Calculated properties

Crystal  Space group  Theory  Result
K₂LuIrO₆  Fm-3m  r2SCAN  absorptive part of the interband relative permittivity at 3 eV 1.3; absorptive part of the interband relative permittivity at 5 eV 0.21
HfNiRhAu  Pmmm  r2SCAN  reflectivity (450 nm) 60 %; reflectivity (550 nm) 60 %; reflectivity (633 nm) 59 %; reflectivity (650 nm) 60 %
CaCu9Sn4  I4/mcm  r2SCAN  Ca 3d PDOS at EF (states/eV/Ca atom) 0.31; Cu 3d PDOS at EF (states/eV/Cu atom) 0.054; Sn 5s PDOS at EF (states/eV/Sn atom) 0.020; Sn 5p PDOS at EF (states/eV/Sn atom) 0.23
SrNbTeO₆  P-31c  r2SCAN  magnitude of e²qQ/h at the Nb site 1.52 MHz; Nb NQR frequency ν_NQR (highest line) 0.253 MHz; electric field gradient Vzz at Te 0.76 ×10²¹ V/m²; tellurium electric field gradient (EFG) asymmetry parameter 0.00; electric field gradient Vzz at O 7.97 ×10²¹ V/m²; oxygen electric field gradient (EFG) asymmetry parameter 0.23